Crystal	Space group	Case	Method	Remark	Result
gas-phase oxidative addition Ir(EtCp) + CH3OH → IrH(CH3O)(EtCp)	-	-	transition-state theory with Eckart tunneling on ωB97M-V//ωB97X-D3(BJ)	this method missed its lab check on rates; needs a change of spin, so may be far slower; overstated, as the saddle lies below the reactants; may be far slower at low pressure; strong spin-orbit coupling is left out	log₁₀ reaction probability per collision (100 °C, singlet surface, high-pressure limit) 0.0; log₁₀ reaction probability per collision (200 °C, singlet surface, high-pressure limit) -0.2; log₁₀ reaction probability per collision (300 °C, singlet surface, high-pressure limit) -0.8; log₁₀ reaction probability per collision (400 °C, singlet surface, high-pressure limit) -1.6
P42/nmc tetragonal ZrO2, La on 12.5% of cation sites, compensating O vacancies on 3.12% of O sites	-	in-plane lattice fixed to the polar phase's (001) plane at 0% biaxial strain, most stable orientation of this phase, one Zr28La4O62 special quasirandom structure	r²SCAN	not checked against measurements; the tetragonal cell is distorted, and is tetragonal only on average	⟨ε∞⟩ 4.93
MoO(OH)* dissociation into MoO* and OH* on Mo(321)	-	-	rev-vdW-DF2	this method puts whole depositions too far uphill	reaction energy with each species adsorbed separately -0.47 eV
V_O defect in amorphous In-Zn oxide, In/Zn = 5/1	-	sample #1, 174 atoms	HSE06 (relaxed in HSE06) + transition-state theory with r2SCAN prefactors	a learned potential made the glass; not checked against measurements	log10 D (cm²/s) at 100 °C, q = +2 -18.0; log10 D (cm²/s) at 200 °C, q = +2 -14.7; log10 D (cm²/s) at 300 °C, q = +2 -12.4; log10 D (cm²/s) at 400 °C, q = +2 -10.9
P at the coincidence interface of Mo(001) with TiN(001)	-	one solute atom per 0.79 nm², matched at 8:9 surface cells, rotated by 45°, TiN strained by -0.7% and -0.7%	RPBE	the same calculation in r2SCAN missed its lab check; an idealized interface, with no sites tried inside the TiN	Rice-Wang change in work of separation per solute atom, solute on the TiN fracture surface (negative if embrittling) 2.33 eV
OH-terminated amorphous Ta2O5 (4.7 OH nm⁻²)	-	reaction C5H7O2* + H* → Hacac at a full inhibitor layer of acetylacetone (enol) (bound by Hacac + OH* → C5H7O2* + H2O; 3.1 per nm²), surface cell area 1.27 nm²	transition-state theory on HSE06-D3(BJ)//r2SCAN+rVV10	r2SCAN+rVV10 missed its lab check on layers' densities and losses; a higher saddle may lie on the way; one patch of a glass that a learned potential made; other bonds change too; the slab has a lower form	kB T² d ln k_fwd/dT at 250 °C 1.07 eV; log10 of the forward reaction rate constant in s⁻¹, T = 250 °C 3.0
gas-phase reaction SiCl3(NiPr2) → SiCl3(NHiPr) + propene	-	-	ωB97M(2)//PBE0-D3(BJ)	not checked against measurements	heat of reaction at 298 K (ΔH, negative if exothermic) 61.8 kJ/mol
gas-phase reaction WCl3(OH)3 → WCl2(OH)3 + Cl	-	-	a collision-limit estimate on CCSD(T)//PBE0-D3(BJ)	not checked against measurements	upper-bound log10 k(p→∞) at 200 °C, with k in s⁻¹ -8.6; upper-bound log10 k(p→∞) at 300 °C, with k in s⁻¹ -4.1; upper-bound log10 k(p→∞) at 400 °C, with k in s⁻¹ -1.0
unsupported 3-cation-layer (111) slab cleaved from ferroelectric o-ZrO2 (Pca21)	-	polar axis ∥ c, adsorbate-free	r2SCAN+rVV10	not checked against measurements	average bond length of 2-fold coordinated O at the negative polar surface 2.00 Å; mean Bader charge qB of oxygen with 2 cation neighbours at the negatively polarised face -1.25 e; average bond length of 3-fold coordinated O at the negative polar surface 2.16 Å; mean Bader charge qB of oxygen with 3 cation neighbours at the negatively polarised face -1.34 e; average bond length of 4-fold coordinated O at the negative polar surface 2.21 Å; mean Bader charge qB of oxygen with 4 cation neighbours at the negatively polarised face -1.34 e
otherwise H-covered Ge(110)	-	band of the Si-H stretch of SiH3 bonded to Si (2 modes per cell) at the reacting site after the step Si2H6(g) → Si2H5* + H* (at two bonded surface atoms (bare Ge and bare Ge)), 1.4 nm² cell	r2SCAN+rVV10	not checked against measurements; this method's intensities are noisy on Si and Ge, and weak ones by twofold or more; the product may have lower forms	IR band intensity per simulation cell (electric field along the surface normal) 56 km/mol
substrate-free TiO2 film (tetragonal rutile, P42/mnm) with (001) orientation and 9 layers of cations	-	without adsorbed species	r2SCAN+rVV10	not checked against measurements	eff. coordination no., cation layer 1 from the surface, avg. of both faces 3.9; eff. coordination no., cation layer 2 from the surface, avg. of both faces 5.2; eff. coordination no., cation layer 3 from the surface, avg. of both faces 5.4; eff. coordination no., cation layer 4 from the surface, avg. of both faces 5.5; eff. coordination no., cation layer 5 from the surface, avg. of both faces 6.0
bond-breaking step CH3CH2I* → CH2CH2I* + hydrogen adatom on ruthenium (0001) with a preadsorbed CH3 density of 5.9 nm⁻²	-	supercell area of 1.02 nm²	RPBE//rev-vdW-DF2	an adsorbed state may be short-lived; the saddle is mainly another motion than the bond's breaking; further bonds break past the saddle; the top lies below the separated reactants or products	ETS − E(separately adsorbed products) -0.55 eV
3C-SiC	F-43m	interstitial Fe, charge +2, no free-carrier scattering, 1e20 defects/cm³, 300 K, relaxation-time approximation	PBEsol (partly with r2SCAN force constants) + T-matrix and Boltzmann transport	the same calculation in r2SCAN missed its lab check on dopants that give free carriers; the defect's scattering is probably a little low; may not be converged in the phonon mesh	upper cutoff frequency for 50% of the cumulative phonon thermal conductivity 3.3 THz; Λph at 50% cumulative κph 740 nm
polar orthorhombic (Pca21) ZrO2 with Sc on 6.25% of the cation sites and compensating vacancies on 1.56% of the O sites	-	(001) film with εxx = εyy = 0% in the film plane, one Zr30Sc2O63 SQS supercell, homogeneous reversal via space group Pbcm, O atoms traversing the cation planes	HSE06 on r2SCAN+rVV10 geometries	not checked against measurements	ΔEsw (switching barrier) 165.2 meV per formula unit
CHCHC* dissociation to CHC* + CH* on Si-terminated MoSi2(112) (tetragonal phase)	-	-	RPBE//rev-vdW-DF2	not checked against measurements; the surface itself rearranges	reaction energy with each species adsorbed separately 0.23 eV
F_O in amorphous Ga-Zn oxide (Ga:Zn = 1:5)	-	O site with Ga–O = 1.80 Å and Zn–O = 1.89, 1.98 Å before defect formation, EF = E_CBM, chemical potentials from ½F2 and ½O2	HSE06 (relaxed in HSE06)	a learned potential made the glass; not checked against measurements; one site in one model; the ion has left its site, so it's more like an interstitial near a neutral vacancy	formation energy of the defect in the -1 charge state 0.97 eV